Calculated properties

crystal, symmetry, system, functional, remark, isotropic ¹¹⁵In hyperfine coupling a [MHz], axial ¹¹⁵In hyperfine coupling b (A∥ = a + 2b) [MHz]
bixbyite In2O3, Ia-3, "Cd on In's site, charge 0, spin 1/2, on the In site with 6 O at a mean 2.19 Å, about C2 symmetry, nucleus: In with 6 O at 2.13 to 2.24 Å, 2.24 Å from the atom with the most spin, mean of 2 alike", HSE06, the isotropic part lacks core polarization, -72.8, 0.41